crystal  theory  remark  reaction energy (each species adsorbed separately) [eV]
Mo(NH2)(CO)5* → Mo(CO)5* + NH2* on the Mo/N-terminated β-Mo2N(001) surface  RPBE//rev-vdW-DF2  this method puts whole depositions too far uphill  -1.14